DFT results

Co2Fe3Mn in #123 was studied in PBEsol, where its E_f equals 0.03 eV atom⁻¹. Within PBEsol, GdYPt2Bi2 in R3m is found to have an E_f of -1.05 eV atom⁻¹.